Simulation summary

## CuPt-ordered In2PAs
PBE results
enthalpy of formation: -0.24 eV atom⁻¹

## rhombohedral AlAg2Co (space group R-3m, #166)
PET-OMat-S (machine-learned potential) results
mean atomic volume: 15.6 Å3/atom

## trigonal Zn2CaP2 (space group P-3m1, #164)
PBEsol results
calculated direct band gap: 1.019 eV

## orthorhombic In4PAsSb2 (space group Pmm2, #25)
PBEsol results
a: 4.424 Å
unit cell dimension b: 4.424 Å
lattice parameter c: 12.48 Å
crystallographic density Dx: 5.497 g cm⁻³
average nearest-neighbor distance: 2.685 Å

## tetragonal Bi2O2Se (space group I4/mmm, #139), under 3 GPa pressure
LDA results
calculated band gap: 0.37 eV

## monoclinic ReMo3S8 (space group Pm, #6)
rSCAN results
density of states within about 0.4 eV of the Fermi energy: 0.229 states/eV per atom

## WMoO6 (space group P21/m)
PBEsol results
G_VRH: 88.94 GPa
Young's modulus (Voigt–Reuss–Hill average): 224.0 GPa

## cubic double perovskite WZnBa2O6
PBEsol results
remark: doubtful
hole effective mass (harmonic mean over directions): 0.819 m0

## trigonal TiO2 (space group P3_221, #154), +0.75% (0001) biaxial strain
GFN1-xTB (tight binding) results
energy relative to the unstrained structure: 0.349 meV/atom
average in-plane normal stress (+ tensile, − compressive): 0.439 GPa

## hexagonal BN, under 0.5 GPa pressure
GFN1-xTB (tight binding) results
average electron effective mass: 0.66 m0

## monoclinic Ir3WO8 (space group C2/m, #12)
PET-MAD-S 1.6 (machine-learned potential) results
B0: 234 GPa

## CsAuCuBr3 (space group Ama2), on the lattice of CsAuCuI3
HSE06+D3(BJ) results
calculated band gap: 2.23 eV